monoclinic-phase (001) HfO2 on top of a-SiO2, Hf atom (bonded to 5 O at 1.95 to 2.12 Å; 2.1 Å from the defect's centre; 1.7 Å into the monoclinic HfO2 from the interface) at an O vacancy (charge +2; 0.8 Å into the monoclinic HfO2 from the interface) in a stack | HSE06 ΔSCF (remark: atoms' shifts narrowly missed their lab check; one small model of the interface; the frozen core made Hf's shifts 21% too large in test molecules; not converged with the cell's size) | Hf 4f binding energy shift with respect to the same atom without the defect: 1.55 eV
MgZnSe2 in P-4m2, interstitial Ru, an ordered alloy | r2SCAN+rVV10 with HSE06 band edges (remark: a lower state may be missing; less sure for a partly filled d or f shell; a charge may not be stable; the host's gap may be too narrow) | charge-state transition level (1-/0) referenced to the VBM: 2.90 eV | charge-state transition level (1-/0) under the CBM: 0.04 eV
OH-terminated α-Al2O3(0001) with 15.3 bridging OH nm⁻², band of the umbrella of CH3 bonded to Si (3 modes per cell) at the reacting site before the step O-SiMe3* + Al2Me6 → O-Al2Me5* + SiMe4 (earlier: SiMe3(NMe2) binds at O-H and loses NMe2 as HNMe2), 1.4 nm² cell | r2SCAN+rVV10 (remark: such values missed their lab check in r2SCAN+rVV10) | min. harmonic freq. in the band: 1237 cm^-1 | harmonic vibrational frequency of the band's highest mode: 1257 cm^-1 | harmonic wavenumber ν̃ probed by a surface-normal electric field: 1255 cm^-1 | infrared absorption wavenumber (harmonic approx., in-plane field): 1242 cm^-1
O vacancy with added 2 F near the interface of SiO2 on Si(001) (model 3), 0.3 Å into the Si from interface 1 | TASK (remark: one site in one model; shallow levels aren't counted; includes a wider rearrangement of the stack) | stable charge state throughout the Si band gap: 0.00 e
amorphous Si3N4 with 4.3 NH2 and 4.3 NH per nm², etch step (*N)3Si(OH) + H2O(g) + H2O(g) → (*N)2Si(OH)2 + *NH + H2O(g) (H2O breaking the Si-N back bond, with a second H2O as the proton's relay), at the Si that starts bonded to O at 1.65, N at 1.74, N at 1.75 and N at 1.77 Å, whose 1.75 Å bond breaks, 1.16 nm² cell | HSE06-D3(BJ)//r2SCAN+rVV10 (remark: not checked against measurements; one patch of a glass that a learned potential made; one site of one small amorphous model; the surface is metastable, as it has a lower form) | coadsorption energy E_coads of both reactant molecules (negative = bound): -1.21 eV | reaction energy ΔE at the most favourable site found (isolated reactants to isolated products): -0.68 eV
amorphous In-Ga-O with In:Ga = 3:1, O atom (bonded to 4 In at 2.11 to 2.58 Å), defect-free, quenched sample 7 | DFT (r2SCAN) (remark: such values missed their lab check; a learned potential made the glass) | ¹⁷O quadrupole coupling constant (C_Q): 3.48 MHz | electric-field-gradient (EFG) asymmetry η: 0.62
MoSi2 in I4/mmm, Ga at the Mo position (GaMo) | DFT (r2SCAN) (remark: not checked against measurements; may not be converged with the cell's size) | solution energy of Ga relative to bulk Ga and bulk Mo: 4.84 eV
MoP in P-6m2, vacancy-assisted Li migration, on Mo's site, paired with a vacancy of Mo, rich limits set by the pure elements or spontaneous vacancies, ignoring other compounds | RPBE on r2SCAN geometries (remark: the same calculation in r2SCAN missed its lab check; a structure wasn't relaxed in its final electronic state; a saddle isn't fully relaxed; diffusion in real samples may be far faster) | diffusion activation energy at the equilibrium vacancy concentration under Mo-rich conditions: 5.68 eV | diffusion activation energy at the equilibrium vacancy concentration under P-rich conditions: 4.42 eV
amorphous In-Ga-O with In:Ga = 1:1, In atom (bonded to 5 O; 3.96 Å from the defect) at an O vacancy with one H 3.7 Å away (charge -1; as H on metal; the missing O was bonded to 1 In and 2 Ga; the metals nearest to the vacant site are In at 1.5 Å, In at 2.0 Å, In at 2.4 Å, In at 3.3 Å and Ga at 3.3 Å) | DFT (r2SCAN) (remark: not checked against measurements; a learned potential made the glass; it may ionize in a larger cell; metals trap two of the electrons, and in HSE06 such forms are almost never as stable as charge +1; without the cell's charged background, about 0.2 eV higher per unit of positive charge; with the core hole its sign may differ) | initial-state contribution to the In 1s binding energy shift from the average over In atoms in the defect-free film: -0.08 eV | initial-state In 1s core-level binding energy shift relative to the same atom in the defect-free structure: 0.01 eV
reaction Co(tmeda)(CH3)Cl* → Co(tmeda)Cl* + CH3* on Co(0001), tmeda: tetramethylethylenediamine | rev-vdW-DF2 (remark: this method missed its lab check; only an estimate, as no saddle converged) | reaction barrier measured from the adsorbed reactant: 0.50 eV
extra O atom at an interstitial site near the amorphous HfO2/amorphous In3GaZn2O8 interface, 0.3 Å into the amorphous In3GaZn2O8 from interface 2, bonded to 1 Hf + 1 In + 1 O at charge 0, bonded to 2 Hf + 1 In at charge -2, Fermi level at the VBM of amorphous In3GaZn2O8, against O2 molecules | HISS (remark: one site in one model; not converged with the cell's size; its depth differs with its charge; not checked against measurements) | ΔHf (q = -1): 4.21 eV
GaP, Si–Si complex (SiGa–SiGa), charge +1, spin 1/2, about C2v symmetry, nucleus: Ga with 4 P at 2.36 to 2.37 Å, 6.69 Å from the atom with the most spin, mean of 2 alike | r2SCAN on HSE06 geometries (remark: the isotropic part lacks core polarization; in a test radical the isotropic part was over 25% off the all-electron value) | gallium-69 contact hyperfine constant: 10.6 MHz | ⁶⁹Ga anisotropic hyperfine parameter b (A∥ = a + 2b): 0.21 MHz